Within r²SCAN, an O atom (bonded to 3 In and 1 Zn; 2.61 Å from the defect) at an O vacancy holding two H (charge +2; as one H on metal and a hydroxyl; the missing O was bonded to 3 In and 1 Zn; nearest metals Zn at 1.7 Å, In at 2.2 Å, In at 2.3 Å, In at 2.5 Å and Zn at 3.0 Å) in amorphous InGaZnO4 (remark: not checked against measurements; a learned potential made the glass; without the cell's charged background, about 0.2 eV higher per unit of positive charge; with the core hole its sign may differ) is found to have an initial-state O 1s core-level binding energy shift relative to the O average in the defect-free film of 0.64 eV and an initial-state O 1s core-level shift (CLS) from the same atom's binding energy in the pristine structure of 0.55 eV.
SiC (space group P63mc) (4H polytype, in tension along [10-11], other stresses relaxed) was studied in r²SCAN (remark: this method missed its lab check), where its ideal tensile strength (first maximum of the true stress) equals 53.4 GPa and its ideal strength to Young's modulus ratio equals 0.113.